When beta-RbCrCl3 (C2/m) is calculated with HSE06 (remark: not the ground state), the total magnetic moment per atom is 0.80 μB/atom.
When Ta2RhC (R-3m) is calculated with r²SCAN, the density of states within about 0.4 eV of the Fermi energy is 0.503 states/eV per atom.
When the (100) surface of Ti6MoCu (I4/mmm) (8.6 Å film) is calculated with HSE06, the calculated bandgap energy is 0.00 eV.
We ran PBEsol on a neutral vanadium antisite on the W site (site 1 of 2) in W₂MoVTe₈ (P3m1, No. 156) (36-atom simulation cell) (remark: doubtful: the moment doesn't fit the electron count, so bands are partly filled on this k-mesh) and found that its net spin magnetic moment per cell is 3.524 μB and its largest local spin magnetic moment μ_spin is 1.222 μB.
When Ba incorporated on the La sublattice in LaSbO₄ (lanthanum orthoantimonate) (C2/c, No. 15) (1 out of 8) is calculated with r²SCAN, the calculated widest gap in the density of states around EF is 2.861 eV and the calculated E_LUMO − E_HOMO is 0.096 eV.
When a 2D slab of Zr₂Sn₂S₇Se (Pm, No. 6) (1 monolayer) is calculated with HSE12, the ionisation energy is 7.36 eV.
We ran HSE06 on LaPdAs (P6₃/mmc, No. 194) (remark: doubtful: the average over energy may be far from the value at the Fermi level itself, and can even change the other way) and found that its density of states within about 0.4 eV of the Fermi energy is 0.316 states/eV per atom.
We ran HSE06 on the (001) surface of CaBi2O4 (C2/m) (18.3 Å film) and found that its calculated minimum direct energy gap is 3.250 eV.
When SrRuFeGe₂ (I4̄m2, No. 119) is calculated with HSE06, the total magnetic moment per atom is 0.52 μB/atom.
When the HfSe(100) surface (I4₁md, No. 109) (slab thickness = 10.6 Å) is calculated with PBEsol, the conduction band minimum below the vacuum level is 3.87 eV.
We ran r²SCAN on CoSi (cobalt monosilicide) (R3̄m, No. 166) and found that its elastic constant C13 is 150.9 GPa, its elastic constant C33 is 357.7 GPa, its elastic constant C44 is 79.96 GPa, its largest local spin magnetic moment μ_spin is 0.918 μB, its Hill-averaged Poisson ratio is 0.325 and its isotropic aggregate VP is 6.983 km/s.
We ran HLE17 on a 2D slab of SnPt₃S₈ (P2/m, No. 10) (N = 3 layers) and found that its calculated bandgap energy is 1.46 eV.
We ran HSE06 on Ge incorporated on the Al sublattice in HfCu₂Al (P6₃/mmc, No. 194) (1 out of 8) (remark: doubtful: it includes the strain energy of another functional's geometry) and found that its substitutional energy is 0.13 eV.
When In₂Ga₅GeP₂As₆ (Amm2, No. 38) (pair in the far arrangement) is calculated with r²SCAN, the closest separation of the Ge atom pair is 7.040 Å.
When Mg₂Pt₃Pd₈ (P1̄, No. 2) is calculated with EAM (force field), the Voigt–Reuss–Hill shear modulus is 34.68 GPa, the Young's modulus (Voigt–Reuss–Hill average) is 96.51 GPa, the Hill-averaged Poisson ratio is 0.391, the isotropic aggregate VP is 3.977 km/s, the polycrystalline transverse sound velocity is 1.680 km/s and the Debye temperature from elastic constants is 227.1 K.
We ran PBEsol on Zr₄MoGe₃ (I4/mcm, No. 140) and found that its formation energy from the elements is -0.78 eV/atom.